Computed values

PBE0-D3(BJ)//ωB97X-D3(BJ) run on gas-phase dissociative ionization e⁻ + Me-amd → CH3NCCH3⁺ + NMe + 2 e⁻, parent molecule: the neutral radical of the N,N'-dimethylacetamidinato ligand (remark: not checked against measurements) finished: thermodynamic energy threshold E_thr at 0 K = 9.10 eV
PBE0-D3(BJ)//ωB97X-D3(BJ) run on gas-phase dissociative electron attachment e⁻ + SnMeBr → SnBr + CH3⁻ (remark: not checked against measurements) finished: thermodynamic energy threshold E_thr at 0 K = 2.36 eV
r2SCAN-D4//ωB97X-D3(BJ) run on gas-phase dissociative electron attachment e⁻ + YH(NHMe)2 → YH(NHMe) + NHMe⁻ (remark: not checked against measurements) finished: thermodynamic energy threshold E_thr at 0 K = 3.47 eV
r2SCAN-D4//ωB97X-D3(BJ) run on the gas-phase dissociative ionization e⁻ + tBuCl → tBu⁺ + Cl + 2 e⁻, parent molecule: tert-butyl chloride finished: thermodynamic energy threshold E_thr at 0 K = 10.16 eV
r2SCAN-D4//ωB97X-D3(BJ) run on the gas-phase dissociative ionization e⁻ + SiPhCl2 → SiPhCl + Cl⁺ + 2 e⁻ (remark: not checked against measurements) finished: thermodynamic energy threshold E_thr at 0 K = 16.58 eV
PBE0-D3(BJ)//ωB97X-D3(BJ) run on the gas-phase dissociative electron attachment e⁻ + Mo(NtBu) → Mo⁻ + NtBu (remark: not checked against measurements; a ground state's spin is unsure) finished: thermodynamic energy threshold E_thr at 0 K = 2.62 eV
B2GP-PLYP-D3(BJ)//ωB97X-D3(BJ) run on reaction ZrCl(OH)(g) + e⁻ → ZrCl⁺(g) + OH(g) + 2e⁻ (remark: not checked against measurements; a ground state's spin is unsure) finished: thermodynamic energy threshold E_thr at 0 K = 12.24 eV
PBE0-D3(BJ)//ωB97X-D3(BJ) run on gas-phase reaction e + ReOF → ReO + F⁺ + 2e (remark: not checked against measurements; a ground state's spin is unsure; lacks the spin-orbit correction) finished: thermodynamic energy threshold E_thr at 0 K = 23.30 eV
r2SCAN-D4//ωB97X-D3(BJ) run on the gas-phase dissociative electron attachment e⁻ + SnClBr2 → SnBr2⁻ + Cl (remark: not checked against measurements) finished: thermodynamic energy threshold E_thr at 0 K = 0.34 eV
B2GP-PLYP-D3(BJ)//ωB97X-D3(BJ) run on gas-phase electron–CoHF₂ collision process yielding the CoHF⁺ fragment ion, a neutral F atom and 2 free electrons (remark: not checked against measurements; spin-contaminated) finished: thermodynamic energy threshold E_thr at 0 K = 14.05 eV
r2SCAN-D4//ωB97X-D3(BJ) run on gas-phase dissociative ionization e⁻ + Au(PMe3) → Au + PMe3⁺ + 2 e⁻ (remark: not checked against measurements) finished: thermodynamic energy threshold E_thr at 0 K = 9.25 eV
CCSD(T)//ωB97X-D3(BJ) run on Br⁻ formation from gaseous ReO₃Br by electron-induced ion-pair dissociation, leaving ReO₃⁺ (remark: not checked against measurements; some of this molecule's thresholds have a large triples correction) finished: thermodynamic energy threshold E_thr at 0 K = 10.70 eV
ωB97M-V//ωB97X-D3(BJ) run on the gas-phase dissociative ionization e⁻ + YF2 → YF + F⁺ + 2 e⁻ (remark: not checked against measurements) finished: thermodynamic energy threshold E_thr at 0 K = 23.63 eV
B2GP-PLYP-D3(BJ)//ωB97X-D3(BJ) run on gas-phase dissociative ionization e⁻ + InH2(NMe3) → InH(NMe3) + H⁺ + 2 e⁻ (remark: not checked against measurements) finished: thermodynamic energy threshold E_thr at 0 K = 15.12 eV
ωB97M-V//ωB97X-D3(BJ) run on the gas-phase dissociative ionization e⁻ + W(C6H6)(CO)3 → W(CO)3 + C6H6⁺ + 2 e⁻ (remark: not checked against measurements) finished: thermodynamic energy threshold E_thr at 0 K = 12.51 eV
r2SCAN-D4//ωB97X-D3(BJ) run on dissociative electron ionisation of isolated Pt(CO)₃(NH₃) (products: Pt(CO)₃, NH₃⁺, 2 e⁻) (remark: not checked against measurements) finished: thermodynamic energy threshold E_thr at 0 K = 10.25 eV
ωB97M-V//ωB97X-D3(BJ) run on reaction SbH₂(g) + e⁻ → SbH⁻(g) + H(g) (remark: not checked against measurements) finished: thermodynamic energy threshold E_thr at 0 K = 1.37 eV
ωB97M-V//ωB97X-D3(BJ) run on gas-phase dissociative ionization e⁻ + GeMeCl2 → GeCl2 + CH3⁺ + 2 e⁻ (remark: not checked against measurements) finished: thermodynamic energy threshold E_thr at 0 K = 10.95 eV
r2SCAN-D4//ωB97X-D3(BJ) run on the gas-phase dissociative electron attachment e⁻ + CrO2Br2 → CrO2Br⁻ + Br (remark: not checked against measurements; the double hybrid and the other functionals disagree) finished: thermodynamic energy threshold E_thr at 0 K = -0.31 eV
r2SCAN-D4//ωB97X-D3(BJ) run on gas-phase dissociative electron attachment e⁻ + BMe(NH2)2 → B(NH2)2 + CH3⁻ (remark: not checked against measurements) finished: thermodynamic energy threshold E_thr at 0 K = 4.23 eV
B2GP-PLYP-D3(BJ)//ωB97X-D3(BJ) run on gas-phase dissociative ionization e⁻ + SnMe2(OH) → SnMe2⁺ + OH + 2 e⁻ (remark: not checked against measurements) finished: thermodynamic energy threshold E_thr at 0 K = 10.45 eV
B2GP-PLYP-D3(BJ)//ωB97X-D3(BJ) run on gas-phase dissociative ionization e⁻ + AlH3(py) → AlH2(py) + H⁺ + 2 e⁻, py: pyridine (remark: not checked against measurements) finished: thermodynamic energy threshold E_thr at 0 K = 17.01 eV
ωB97M-V//ωB97X-D3(BJ) run on gas-phase ion-pair formation e⁻ + AlMe(OAc) → AlMe⁺ + OAc⁻ + e⁻ (remark: not checked against measurements) finished: thermodynamic energy threshold E_thr at 0 K = 8.60 eV
PBE0-D3(BJ)//ωB97X-D3(BJ) run on the gas-phase dissociative electron attachment e⁻ + InMe(NCO) → InMe + NCO⁻ (remark: not checked against measurements) finished: thermodynamic energy threshold E_thr at 0 K = -0.76 eV